Relaxed structures from a DFT study of these cases:
- the W-F pair (W on Mo's site and F off-centre on a vacant Mo site) in Mo (Im-3m); 108-site supercell
- W on Mo's site in Mo (Im-3m); 108-site supercell
- F off-centre on a vacant Mo site in Mo (Im-3m); 108-site supercell

They can include metastable forms, forms that only their symmetry keeps from distorting, and reference structures, such as a clean host or a free molecule. Many lattices were held, and may come from another functional. Learned potentials proposed many of the starting structures, and made any amorphous part.

A supercell with W in place of Mo and F in place of Mo (1 F, 106 Mo and 1 W atoms), relaxed in r2SCAN:
108
Lattice="0 -9.4647 -9.4647 9.4647 -9.4647 0 -9.4647 -9.4647 0" pbc="T T T"
F -4.208 -22.089 -9.46
W -1.588 -23.663 -7.886
Mo 1.573 -23.661 -7.888
Mo -4.699 -20.467 -7.851
Mo -1.591 -20.512 -7.888
Mo 1.575 -20.507 -7.889
Mo 4.73 -20.508 -7.889
Mo -7.886 -17.352 -7.892
Mo 1.577 -17.353 -7.892
Mo 4.73 -17.362 -7.887
Mo 7.891 -17.357 -7.885
Mo -4.734 -17.342 -7.887
Mo -1.574 -17.346 -7.885
Mo -4.735 -14.196 -7.888
Mo -1.575 -14.199 -7.886
Mo 1.587 -14.195 -7.889
Mo 4.776 -14.233 -7.851
Mo -1.575 -11.041 -7.886
Mo 1.584 -11.044 -7.889
Mo -0.013 -25.231 -6.318
Mo -3.134 -22.084 -6.294
Mo -0.002 -22.084 -6.312
Mo 3.15 -22.085 -6.312
Mo -6.297 -18.938 -6.318
Mo -3.16 -18.934 -6.314
Mo -0.017 -18.941 -6.322
Mo 3.142 -18.923 -6.303
Mo 6.306 -18.927 -6.308
Mo -6.322 -15.781 -6.304
Mo -3.159 -15.777 -6.307
Mo 0.007 -15.785 -6.3
Mo 3.167 -15.767 -6.318
Mo 6.304 -15.772 -6.313
Mo -3.157 -12.62 -6.313
Mo 0 -12.62 -6.311
Mo 3.163 -12.619 -6.307
Mo 0.007 -9.456 -6.3
Mo -1.574 -20.504 -4.724
Mo 1.578 -20.51 -4.733
Mo -4.724 -17.351 -4.733
Mo -1.573 -17.352 -4.732
Mo 1.577 -17.351 -4.733
Mo 4.739 -17.353 -4.732
Mo -7.886 -14.193 -4.732
Mo -4.734 -14.197 -4.742
Mo -1.574 -14.2 -4.738
Mo 1.577 -14.193 -4.732
Mo 4.73 -14.198 -4.722
Mo 7.891 -14.2 -4.727
Mo -4.734 -11.042 -4.743
Mo -1.574 -11.04 -4.741
Mo 1.577 -11.047 -4.732
Mo 4.73 -11.041 -4.722
Mo -1.573 -7.889 -4.731
Mo 1.579 -7.887 -4.732
Mo 0.006 -18.919 -3.165
Mo 3.142 -15.781 -3.161
Mo 6.306 -15.776 -3.157
Mo -6.302 -12.619 -3.158
Mo -3.134 -12.62 -3.169
Mo -0.004 -12.62 -3.152
Mo 3.15 -12.62 -3.153
Mo 6.307 -12.62 -3.152
Mo -3.16 -9.469 -3.151
Mo 3.142 -9.459 -3.161
Mo 6.306 -9.463 -3.157
Mo 0.007 -6.32 -3.164
Mo 0 -3.155 -3.154
Mo -6.297 -15.766 -3.147
Mo -3.16 -15.77 -3.15
Mo -0.017 -15.763 -3.143
Mo -6.298 -9.473 -3.147
Mo -0.016 -9.476 -3.144
Mo -1.574 -17.36 -1.581
Mo 1.578 -17.352 -1.574
Mo -4.699 -14.233 -1.618
Mo -1.591 -14.196 -1.573
Mo 1.575 -14.196 -1.577
Mo 4.73 -14.196 -1.576
Mo -7.882 -11.044 -1.575
Mo -4.699 -11.002 -1.617
Mo -1.59 -11.039 -1.581
Mo 1.576 -11.042 -1.578
Mo 4.731 -11.044 -1.576
Mo 7.889 -11.042 -1.578
Mo -4.734 -7.876 -1.578
Mo -1.574 -7.879 -1.58
Mo 1.577 -7.887 -1.573
Mo 4.73 -7.898 -1.579
Mo -1.575 -4.734 -1.579
Mo 1.584 -4.73 -1.576
Mo -3.134 -15.791 -0.001
Mo -0.002 -15.773 0
Mo 3.15 -15.773 0
Mo -0.04 -12.618 -0.002
Mo 3.141 -12.62 0
Mo 6.301 -12.62 0
Mo -6.302 -9.462 0
Mo -3.134 -9.451 0
Mo -0.004 -9.468 0
Mo 3.15 -9.467 0
Mo 6.307 -9.468 0
Mo -3.157 -6.307 0
Mo 0 -6.309 0
Mo 3.163 -6.313 0
Mo -0.017 -3.155 0
Mo 3.074 -3.154 -0.001
Mo 0 -0.001 0

A supercell with W in place of Mo and F in place of Mo (1 F, 106 Mo and 1 W atoms), relaxed in r2SCAN:
108
Lattice="0 -9.4647 -9.4647 9.4647 -9.4647 0 -9.4647 -9.4647 0" pbc="T T T"
Mo -0.001 -25.238 -9.461
Mo 3.159 -22.085 -9.463
Mo -6.305 -18.934 -9.461
Mo -0.003 -18.934 -9.46
Mo 3.153 -18.928 -9.461
Mo 6.31 -18.933 -9.463
Mo -6.311 -15.777 -9.461
Mo -3.154 -15.772 -9.463
Mo 0.002 -15.777 -9.461
Mo 3.159 -15.771 -9.46
Mo -3.154 -12.62 -9.458
Mo -0.003 -12.62 -9.463
Mo 0.002 -9.464 -9.461
F -3.155 -22.085 -8.431
W -1.537 -23.703 -7.917
Mo 1.586 -23.663 -7.886
Mo -4.773 -20.466 -7.921
Mo -1.539 -20.47 -7.925
Mo 1.588 -20.506 -7.886
Mo 4.734 -20.508 -7.886
Mo -7.885 -17.354 -7.895
Mo 1.578 -17.352 -7.895
Mo 4.731 -17.363 -7.886
Mo 7.888 -17.361 -7.886
Mo -4.733 -17.342 -7.886
Mo -1.577 -17.343 -7.886
Mo -4.732 -14.196 -7.885
Mo -1.578 -14.196 -7.885
Mo 1.569 -14.198 -7.886
Mo 4.696 -14.235 -7.925
Mo -1.578 -11.043 -7.885
Mo 1.567 -11.042 -7.886
Mo -0.005 -25.234 -6.32
Mo 0.003 -22.085 -6.318
Mo -6.301 -18.938 -6.322
Mo -3.154 -18.927 -6.318
Mo -0.008 -18.938 -6.322
Mo 3.149 -18.924 -6.297
Mo -6.315 -15.781 -6.297
Mo -3.154 -15.773 -6.305
Mo 0.007 -15.781 -6.297
Mo 3.164 -15.767 -6.322
Mo 6.311 -15.777 -6.318
Mo -6.308 -12.62 -6.305
Mo -3.154 -12.62 -6.297
Mo -0.001 -12.62 -6.305
Mo 3.153 -12.62 -6.318
Mo -3.154 -9.467 -6.305
Mo 0.007 -9.46 -6.297
Mo 6.311 -12.621 -6.236
Mo -1.579 -20.508 -4.74
Mo 1.579 -20.511 -4.732
Mo -4.727 -17.35 -4.733
Mo -1.582 -17.351 -4.733
Mo 1.577 -17.351 -4.734
Mo 4.736 -17.354 -4.732
Mo -7.885 -14.193 -4.732
Mo -4.731 -14.196 -4.73
Mo -1.578 -14.196 -4.728
Mo 1.577 -14.193 -4.733
Mo 4.734 -14.195 -4.74
Mo 7.886 -14.196 -4.741
Mo -4.731 -11.044 -4.731
Mo -1.579 -11.044 -4.73
Mo 1.576 -11.048 -4.733
Mo 4.733 -11.043 -4.739
Mo -1.582 -7.89 -4.732
Mo 1.578 -7.888 -4.733
Mo 0.01 -18.92 -3.162
Mo -3.154 -15.771 -3.151
Mo 3.145 -15.785 -3.162
Mo -6.306 -12.62 -3.151
Mo -0.003 -12.62 -3.151
Mo 3.156 -12.62 -3.155
Mo -3.155 -9.469 -3.151
Mo 3.146 -9.456 -3.162
Mo 6.31 -9.466 -3.155
Mo -3.154 -6.309 -3.156
Mo 0.011 -6.32 -3.161
Mo -0.001 -3.155 -3.156
Mo -6.298 -15.764 -3.139
Mo -0.012 -15.763 -3.139
Mo -3.154 -12.62 -3.113
Mo 6.31 -12.62 -3.142
Mo -6.298 -9.477 -3.139
Mo -0.011 -9.477 -3.139
Mo -1.575 -17.361 -1.582
Mo 1.578 -17.353 -1.583
Mo -4.735 -14.198 -1.568
Mo -1.578 -14.196 -1.56
Mo 1.586 -14.2 -1.582
Mo 4.732 -14.198 -1.581
Mo -7.896 -11.04 -1.581
Mo -4.734 -11.04 -1.567
Mo -1.577 -11.039 -1.568
Mo 1.587 -11.039 -1.583
Mo 4.732 -11.042 -1.58
Mo 7.888 -11.042 -1.581
Mo -4.734 -7.879 -1.581
Mo -1.575 -7.879 -1.582
Mo 1.577 -7.887 -1.582
Mo 4.729 -7.897 -1.583
Mo -1.576 -4.734 -1.581
Mo 1.57 -4.735 -1.582
Mo -3.156 -15.791 -0.022
Mo -6.325 -12.62 -0.021
Mo 0.017 -12.619 -0.022
Mo -3.154 -9.45 -0.021

A supercell with W in place of Mo and F in place of Mo (1 F, 106 Mo and 1 W atoms), relaxed in r2SCAN:
108
Lattice="0 -9.4647 -9.4647 9.4647 -9.4647 0 -9.4647 -9.4647 0" pbc="T T T"
Mo 6.303 -22.086 -9.463
Mo -3.155 -18.93 -9.461
Mo 6.31 -18.929 -9.461
Mo -3.162 -15.773 -9.463
Mo 3.157 -15.773 -9.463
Mo 3.157 -12.621 -9.463
W -1.537 -23.662 -7.887
F 2.63 -23.662 -7.887
Mo -4.728 -20.508 -7.887
Mo -1.573 -20.512 -7.887
Mo 1.557 -20.491 -7.887
Mo 4.725 -20.504 -7.887
Mo -7.908 -17.367 -7.887
Mo -4.739 -17.355 -7.887
Mo -1.577 -17.352 -7.887
Mo 4.736 -17.351 -7.887
Mo 1.58 -17.349 -7.887
Mo 7.891 -17.347 -7.887
Mo -4.652 -14.197 -7.887
Mo -1.561 -14.197 -7.887
Mo 1.586 -14.197 -7.887
Mo 4.747 -14.197 -7.887
Mo -1.577 -11.042 -7.887
Mo 1.58 -11.045 -7.887
Mo 0.012 -22.082 -6.308
Mo 3.121 -22.046 -6.271
Mo -3.155 -18.93 -6.314
Mo -0.003 -18.922 -6.307
Mo 3.157 -18.92 -6.309
Mo 6.31 -18.929 -6.314
Mo -9.453 -15.776 -6.308
Mo -6.344 -15.813 -6.271
Mo -3.162 -15.773 -6.312
Mo -0.002 -15.775 -6.309
Mo 3.157 -15.773 -6.311
Mo 6.311 -15.774 -6.31
Mo -3.162 -12.621 -6.312
Mo -0.002 -12.619 -6.309
Mo 3.157 -12.621 -6.311
Mo 6.311 -12.62 -6.31
Mo -0.003 -9.472 -6.307
Mo 3.157 -9.474 -6.309
Mo -1.561 -20.517 -4.743
Mo 1.584 -20.511 -4.736
Mo -1.583 -17.362 -4.722
Mo 1.581 -17.354 -4.731
Mo 4.745 -17.359 -4.725
Mo -4.743 -17.343 -4.741
Mo -7.908 -14.197 -4.717
Mo -4.739 -14.197 -4.729
Mo -1.577 -14.197 -4.732
Mo 1.58 -14.197 -4.735
Mo 4.736 -14.197 -4.733
Mo 7.891 -14.197 -4.738
Mo -4.743 -11.051 -4.741
Mo -1.583 -11.032 -4.722
Mo 1.581 -11.04 -4.731
Mo 4.745 -11.035 -4.725
Mo -1.561 -7.877 -4.743
Mo 1.584 -7.883 -4.736
Mo -0.004 -18.929 -3.155
Mo 3.148 -18.929 -3.155
Mo -3.155 -15.77 -3.154
Mo -0.003 -15.777 -3.162
Mo 3.157 -15.775 -3.165
Mo 6.31 -15.77 -3.156
Mo -3.155 -12.624 -3.154
Mo -0.003 -12.617 -3.162
Mo 3.157 -12.619 -3.165
Mo 6.31 -12.624 -3.156
Mo -3.155 -9.465 -3.155
Mo -0.004 -9.465 -3.155
Mo 3.148 -9.465 -3.155
Mo 6.309 -9.465 -3.155
Mo -6.308 -12.619 -3.145
Mo -0.003 -6.312 -3.147
Mo 3.157 -6.31 -3.145
Mo -0.003 -3.153 -3.147
Mo -1.561 -17.341 -1.567
Mo 1.584 -17.348 -1.574
Mo -4.728 -14.197 -1.576
Mo -1.573 -14.197 -1.572
Mo 1.557 -14.197 -1.593
Mo 4.725 -14.197 -1.581
Mo -1.561 -11.053 -1.567
Mo 4.721 -11.051 -1.569
Mo -7.883 -11.04 -1.579
Mo -4.72 -11.035 -1.584
Mo 1.584 -11.046 -1.574
Mo 7.881 -11.032 -1.587
Mo -4.743 -7.879 -1.569
Mo -1.583 -7.897 -1.587
Mo 1.581 -7.889 -1.579
Mo 4.745 -7.894 -1.584
Mo -1.577 -4.732 -1.578
Mo 1.58 -4.732 -1.574
Mo 0.012 -15.776 -0.002
Mo 3.121 -15.813 -0.038
Mo -3.154 -12.62 0
Mo 0.012 -12.618 -0.002
Mo 3.121 -12.581 -0.038
Mo -6.308 -9.474 -0.001
Mo -0.003 -9.457 -0.002
Mo 3.157 -9.455 -0.001
Mo -0.002 -6.311 -0.001
Mo 6.311 -6.31 0
Mo -0.002 -3.154 -0.001
Mo -0.003 -0.007 -0.002

A supercell with W in place of Mo and F in place of Mo (1 F, 106 Mo and 1 W atoms), relaxed in r2SCAN:
108
Lattice="0 -9.4647 -9.4647 9.4647 -9.4647 0 -9.4647 -9.4647 0" pbc="T T T"
Mo 3.153 -18.931 -9.454
Mo 6.311 -18.931 -9.454
Mo 3.154 -15.773 -9.454
Mo 6.309 -15.775 -9.456
W -1.581 -23.665 -7.883
Mo 1.574 -23.66 -7.883
Mo -4.733 -20.503 -7.885
Mo -1.575 -20.51 -7.883
Mo 1.583 -20.502 -7.882
Mo 4.732 -20.522 -7.909
Mo -7.883 -17.353 -7.885
Mo -4.732 -17.352 -7.88
Mo -1.581 -17.353 -7.885
Mo 1.562 -17.352 -7.909
Mo 7.901 -17.35 -7.909
Mo -4.733 -14.2 -7.885
Mo -1.575 -14.195 -7.883
Mo 1.583 -14.201 -7.882
Mo 4.735 -14.183 -7.909
Mo -1.582 -11.037 -7.882
Mo 1.575 -11.044 -7.883
F 4.729 -17.356 -6.838
Mo -3.155 -22.074 -6.307
Mo 0.001 -22.083 -6.316
Mo 3.116 -18.968 -6.345
Mo -3.156 -18.928 -6.308
Mo -0.01 -18.93 -6.308
Mo -9.454 -15.775 -6.307
Mo -6.309 -15.776 -6.308
Mo -3.156 -15.776 -6.308
Mo -0.009 -15.774 -6.308
Mo 3.117 -15.737 -6.345
Mo 6.344 -15.74 -6.343
Mo -6.31 -12.629 -6.308
Mo -3.154 -12.629 -6.308
Mo 0 -12.62 -6.318
Mo 3.154 -12.611 -6.308
Mo -3.117 -9.502 -6.345
Mo 0.009 -9.465 -6.308
Mo 3.156 -9.464 -6.308
Mo -1.571 -20.512 -4.718
Mo 1.586 -20.498 -4.743
Mo -4.732 -17.352 -4.72
Mo -1.579 -17.352 -4.728
Mo 1.574 -17.351 -4.74
Mo 4.732 -17.352 -4.652
Mo -7.892 -14.191 -4.718
Mo -4.732 -14.199 -4.728
Mo -1.571 -14.191 -4.718
Mo 1.585 -14.205 -4.744
Mo 4.731 -14.194 -4.739
Mo 7.879 -14.205 -4.745
Mo -4.732 -11.045 -4.74
Mo -1.585 -11.034 -4.744
Mo 1.571 -11.049 -4.72
Mo 4.732 -11.04 -4.727
Mo -1.574 -7.888 -4.739
Mo 1.58 -7.888 -4.727
Mo -0.001 -18.925 -3.155
Mo 3.157 -18.928 -3.163
Mo -3.156 -15.776 -3.153
Mo -0.001 -15.779 -3.155
Mo 3.157 -15.776 -3.162
Mo 6.308 -15.776 -3.162
Mo -6.306 -12.62 -3.155
Mo -3.159 -12.621 -3.155
Mo 0 -12.62 -3.156
Mo 3.159 -12.619 -3.155
Mo 6.306 -12.619 -3.155
Mo -3.157 -9.463 -3.162
Mo 0.001 -9.461 -3.155
Mo 3.156 -9.464 -3.153
Mo 6.308 -9.464 -3.153
Mo 0.001 -6.314 -3.155
Mo 3.156 -6.311 -3.153
Mo 0 -3.155 -3.155
Mo -1.581 -17.353 -1.575
Mo 1.579 -17.353 -1.578
Mo -4.733 -14.201 -1.575
Mo -1.589 -14.209 -1.56
Mo 1.569 -14.187 -1.585
Mo 4.733 -14.198 -1.577
Mo -7.898 -11.053 -1.583
Mo -1.568 -11.051 -1.585
Mo -4.733 -11.041 -1.578
Mo 1.59 -11.03 -1.562
Mo 4.733 -11.039 -1.573
Mo 7.876 -11.031 -1.561
Mo -4.732 -7.887 -1.561
Mo -1.578 -7.887 -1.577
Mo 1.581 -7.887 -1.573
Mo -1.567 -4.722 -1.584
Mo 1.589 -4.744 -1.561
Mo 4.732 -7.888 -1.537
Mo 0.009 -15.773 -0.005
Mo 3.154 -15.773 -0.002
Mo -6.312 -12.612 -0.004
Mo -3.154 -12.611 -0.005
Mo 0.001 -12.618 -0.005
Mo 3.152 -12.627 -0.004
Mo -9.457 -9.467 -0.004
Mo -6.311 -9.466 -0.003
Mo -3.154 -9.466 -0.002
Mo -0.008 -9.467 -0.004
Mo -3.154 -6.309 -0.002
Mo -0.008 -6.307 -0.004
Mo -3.152 -3.162 -0.004
Mo 0 -3.155 -0.004

A supercell with W in place of Mo and F in place of Mo (1 F, 106 Mo and 1 W atoms), relaxed in r2SCAN:
108
Lattice="0 -9.4647 -9.4647 9.4647 -9.4647 0 -9.4647 -9.4647 0" pbc="T T T"
Mo 0.002 -25.24 -9.462
Mo 3.156 -22.086 -9.464
Mo -6.309 -15.777 -9.463
Mo -3.156 -15.777 -9.464
Mo -0.001 -15.774 -9.46
Mo 3.157 -15.766 -9.463
Mo -3.156 -12.621 -9.463
W -1.575 -23.652 -7.887
Mo 1.577 -23.666 -7.887
F -4.746 -21.558 -7.887
Mo -1.563 -20.488 -7.887
Mo 1.582 -20.508 -7.887
Mo 4.732 -20.515 -7.887
Mo -7.883 -17.356 -7.887
Mo -4.732 -17.393 -7.887
Mo -1.581 -17.357 -7.887
Mo 1.578 -17.352 -7.887
Mo 4.731 -17.369 -7.887
Mo 7.886 -17.35 -7.887
Mo 4.735 -14.276 -7.887
Mo -4.733 -14.21 -7.887
Mo -1.579 -14.201 -7.887
Mo 1.576 -14.19 -7.887
Mo -1.581 -11.043 -7.887
Mo 1.562 -11.019 -7.887
Mo -3.117 -22.05 -6.272
Mo 0.011 -22.084 -6.308
Mo -3.154 -18.94 -6.309
Mo 0.008 -18.925 -6.307
Mo 3.154 -18.927 -6.308
Mo -9.463 -15.775 -6.313
Mo -6.309 -15.777 -6.311
Mo -3.156 -15.777 -6.311
Mo -0.001 -15.774 -6.314
Mo 3.157 -15.766 -6.312
Mo 6.307 -15.769 -6.31
Mo -6.308 -12.622 -6.311
Mo -3.156 -12.621 -6.311
Mo -0.009 -12.621 -6.309
Mo 3.117 -12.584 -6.271
Mo -3.154 -9.463 -6.309
Mo -0.008 -9.461 -6.307
Mo 3.154 -9.475 -6.309
Mo -1.581 -20.511 -4.736
Mo 1.576 -20.51 -4.729
Mo -4.732 -17.355 -4.737
Mo -1.589 -17.368 -4.744
Mo 4.732 -17.353 -4.732
Mo 1.567 -17.345 -4.723
Mo -7.893 -14.21 -4.725
Mo -4.732 -14.202 -4.734
Mo -1.571 -14.21 -4.725
Mo 1.585 -14.185 -4.74
Mo 4.731 -14.189 -4.729
Mo 7.879 -14.185 -4.742
Mo -4.732 -11.045 -4.736
Mo -1.576 -11.046 -4.731
Mo 1.581 -11.048 -4.737
Mo 4.732 -11.02 -4.717
Mo -1.567 -7.882 -4.721
Mo 1.59 -7.904 -4.743
Mo 0 -22.076 -3.155
Mo 0 -18.925 -3.155
Mo 3.153 -18.926 -3.162
Mo -6.305 -15.774 -3.156
Mo -3.159 -15.774 -3.156
Mo 0 -15.774 -3.155
Mo 3.159 -15.774 -3.154
Mo 6.306 -15.774 -3.154
Mo -6.31 -12.621 -3.164
Mo -3.154 -12.621 -3.164
Mo 0 -12.612 -3.155
Mo -3.152 -9.461 -3.162
Mo 0 -9.46 -3.155
Mo 0 -6.309 -3.154
Mo 3.154 -12.621 -3.146
Mo 6.31 -12.621 -3.145
Mo 3.153 -9.461 -3.148
Mo 6.312 -9.461 -3.148
Mo 1.59 -17.368 -1.567
Mo -1.567 -17.347 -1.588
Mo -4.733 -14.189 -1.581
Mo -1.586 -14.185 -1.568
Mo 1.572 -14.21 -1.585
Mo 4.732 -14.202 -1.576
Mo -7.884 -11.048 -1.573
Mo -4.732 -11.02 -1.593
Mo -1.581 -11.046 -1.574
Mo 1.576 -11.045 -1.58
Mo 4.733 -11.045 -1.574
Mo 7.889 -11.046 -1.579
Mo -4.732 -7.89 -1.573
Mo -1.589 -7.903 -1.566
Mo 1.567 -7.88 -1.587
Mo 4.732 -7.888 -1.577
Mo -1.571 -4.745 -1.584
Mo 1.585 -4.72 -1.569
Mo -6.348 -12.584 -0.039
Mo -3.117 -12.585 -0.038
Mo 0.011 -12.619 -0.002
Mo -6.311 -9.475 -0.001
Mo -3.154 -9.476 -0.001
Mo 0.008 -9.461 -0.002
Mo 3.154 -9.462 -0.001
Mo 6.311 -9.463 -0.001
Mo 9.457 -9.461 -0.002
Mo 6.307 -6.304 0.001
Mo -0.009 -3.156 -0.001

A supercell with W in place of Mo and F in place of Mo (1 F, 106 Mo and 1 W atoms), relaxed in r2SCAN:
108
Lattice="0 -9.4647 -9.4647 9.4647 -9.4647 0 -9.4647 -9.4647 0" pbc="T T T"
Mo -3.165 -18.919 -9.458
Mo 3.165 -18.919 -9.459
Mo -6.3 -15.784 -9.458
Mo 6.299 -15.785 -9.46
W -1.576 -23.66 -7.881
Mo 1.574 -23.66 -7.88
Mo -4.734 -20.51 -7.887
Mo -1.576 -20.51 -7.88
Mo 1.576 -20.508 -7.88
Mo 4.733 -20.511 -7.887
Mo -7.89 -17.354 -7.887
Mo -4.732 -17.352 -7.886
Mo -1.573 -17.352 -7.887
Mo 1.573 -17.351 -7.887
Mo 4.731 -17.353 -7.887
Mo 7.892 -17.351 -7.887
Mo -4.733 -14.193 -7.887
Mo -1.576 -14.196 -7.889
Mo 1.577 -14.196 -7.89
Mo 4.733 -14.193 -7.887
Mo -1.576 -11.042 -7.89
Mo 1.576 -11.043 -7.89
Mo 0 -22.084 -6.385
Mo -6.304 -18.923 -6.323
Mo -3.147 -18.937 -6.298
Mo 0 -18.926 -6.302
Mo 3.146 -18.938 -6.297
Mo 6.304 -18.923 -6.323
Mo -6.318 -15.766 -6.298
Mo -3.161 -15.78 -6.323
Mo 0 -15.773 -6.314
Mo 3.161 -15.781 -6.323
Mo 6.316 -15.768 -6.297
Mo -6.307 -12.62 -6.302
Mo -3.153 -12.62 -6.314
Mo 0 -12.62 -6.323
Mo 3.153 -12.62 -6.314
Mo 6.306 -12.618 -6.301
Mo 0 -9.467 -6.314
Mo 0.001 -6.314 -6.301
Mo -1.615 -20.467 -4.696
Mo 1.618 -20.467 -4.697
Mo -4.732 -17.351 -4.725
Mo 4.732 -17.353 -4.724
Mo -1.578 -17.342 -4.734
Mo 1.577 -17.341 -4.734
Mo -7.848 -14.235 -4.696
Mo -4.723 -14.198 -4.734
Mo -1.576 -14.196 -4.733
Mo 1.576 -14.196 -4.734
Mo 4.722 -14.198 -4.733
Mo 7.849 -14.235 -4.698
Mo -4.722 -11.042 -4.734
Mo -1.576 -11.043 -4.734
Mo 1.576 -11.044 -4.735
Mo 4.722 -11.041 -4.733
Mo -1.578 -7.897 -4.733
Mo 1.579 -7.898 -4.733
F -0.006 -22.09 -4.204
Mo -3.151 -18.934 -3.16
Mo 3.151 -18.933 -3.16
Mo -6.314 -15.77 -3.16
Mo -3.157 -15.776 -3.159
Mo 0 -15.771 -3.157
Mo 3.157 -15.776 -3.159
Mo 6.314 -15.77 -3.16
Mo -3.152 -12.619 -3.157
Mo 0 -12.62 -3.163
Mo 3.152 -12.62 -3.157
Mo -3.157 -9.463 -3.159
Mo 0 -9.468 -3.157
Mo 3.157 -9.463 -3.159
Mo 0 -18.915 -3.134
Mo -6.296 -12.619 -3.134
Mo 6.295 -12.619 -3.133
Mo 0 -6.325 -3.133
Mo -1.58 -17.345 -1.575
Mo 1.581 -17.345 -1.574
Mo -4.726 -14.199 -1.575
Mo -1.578 -14.198 -1.574
Mo 1.58 -14.198 -1.576
Mo 4.725 -14.199 -1.574
Mo -7.886 -11.041 -1.588
Mo -4.726 -11.039 -1.574
Mo -1.578 -11.04 -1.576
Mo 1.579 -11.041 -1.576
Mo 4.725 -11.04 -1.573
Mo 7.886 -11.041 -1.588
Mo -4.732 -7.887 -1.572
Mo -1.58 -7.894 -1.574
Mo 1.579 -7.894 -1.573
Mo 4.731 -7.888 -1.574
Mo -1.579 -4.733 -1.589
Mo 1.579 -4.734 -1.588
Mo 0.001 -15.775 -0.001
Mo -3.155 -12.619 -0.001
Mo 0.001 -12.619 -0.017
Mo 3.154 -12.62 0
Mo -6.321 -9.476 -0.016
Mo 0 -9.466 0
Mo 6.321 -9.476 -0.016
Mo -3.143 -6.298 -0.016
Mo 0 -6.306 -0.004
Mo 3.144 -6.299 -0.016
Mo -3.151 -3.155 -0.004
Mo 0 -3.155 -0.041
Mo 3.151 -3.155 -0.004
Mo 0 -0.004 -0.004
